Task: estimate the transition-state theory on HSE06-D3(BJ)//r²SCAN+rVV10 result for the reaction Zr-O-H* + LaCp3 → Zr-O-La(C5H5)2* + CpH (next cycle's ligand exchange; following O-H* + ZrCl4 → O-ZrCl3* + HCl and then O-ZrCl3* + H2O → O-ZrCl2(OH)* + HCl and then O-ZrCl2(OH)* + H2O → O-ZrCl(OH)2* + HCl and then O-ZrCl(OH)2* + H2O → O-Zr(OH)3* + HCl; the grafted Zr is bonded to one O and one OH of the surface) on α-cristobalite SiO2(101) with a single-silanol surface concentration of 4.9 × 10¹⁴ cm⁻² (1.63 nm² cell) (remark: r2SCAN+rVV10 missed its lab check on barriers; the products lie above the transition state).
Answer: log10 surface reaction rate constant (s⁻¹, from the adsorbed state, 100 °C) 4.4, log10 surface reaction rate constant (s⁻¹, from the adsorbed state, 200 °C) 6.2, log10 surface reaction rate constant (s⁻¹, from the adsorbed state, 300 °C) 7.4 and log10 surface reaction rate constant (s⁻¹, from the adsorbed state, 400 °C) 8.2